Calculated properties

- Ti<sub>2</sub>Co<sub>2</sub>GeTe (010) surface (space group Pmc2<sub>1</sub>, no. 26): DFT-r2SCAN E<sub>surf</sub> 1.20 J m⁻²
- Ba<sub>7</sub>Nb<sub>28</sub>O<sub>43</sub> (space group P2/m, no. 10): DFT-r2SCAN bulk modulus B 198 GPa
- La<sub>2</sub>NS (space group P6<sub>3</sub>/mmc, no. 194): DFT-r2SCAN magnetization M 0.00 μB per atom
- Ca<sub>3</sub>Ti<sub>5</sub>O<sub>12</sub> (space group R-3c, no. 167): r2SCAN+U density ρ 3.67 g/cm^3, decomposition energy ΔE<sub>d</sub> (compound minus competing phases) 9 meV/atom
- Ti<sub>33</sub>Ge<sub>2</sub>Si<sub>13</sub> (space group F222, no. 22): DFT-r2SCAN decomposition energy ΔE<sub>d</sub> (compound minus competing phases) 39 meV/atom, DOS at E<sub>F</sub> 0.55 per eV per atom
- ThZr<sub>5</sub>C<sub>3</sub>N<sub>3</sub> (001) surface (space group P2<sub>1</sub>/m, no. 11): DFT-r2SCAN E<sub>surf</sub> 0.78 J m⁻²
- MgAl<sub>4</sub>ON<sub>4</sub> (space group R3m, no. 160): HSE06+D3 formation energy from the elements -1.83 eV/atom
- Nb<sub>3</sub>Ni<sub>6</sub>Al<sub>2</sub> (411) surface (space group Im-3m, no. 229), without spin polarization: DFT-r2SCAN E<sub>surf</sub> 2.50 J m⁻²
- ScAlGe<sub>3</sub>O<sub>9</sub> (1-21) surface (space group P-1, no. 2): DFT-r2SCAN E<sub>surf</sub> 1.30 J m⁻²
- Ca7LaW7SbO32 (space group P-4): DFT-r2SCAN rigidity modulus 37 GPa, modulus of elasticity in tension 98 GPa
- CaSiTe<sub>3</sub> (01-15) surface (space group R-3, no. 148): r2SCAN+rVV10 electron work function 5.37 eV
- Ba<sub>2</sub>TaF<sub>9</sub> (space group P-62m, no. 189): DFT-r2SCAN formation energy from the elements -3.91 eV/atom